DFT results

compound; space group; method; electron mass in the lightest direction within the layers in r2SCAN [mₑ]; ratio of the heaviest to the lightest electron mass within the layers in r2SCAN
HfSeS2; P-1; derived from a calculation of effective masses (r2SCAN on HSE06+D3's structure, without spin-orbit coupling); 0.08; 149.7
LaHgI5; C2/m; derived from a calculation of effective masses (r2SCAN on HSE06+D3's structure, without spin-orbit coupling); 0.77; 9.8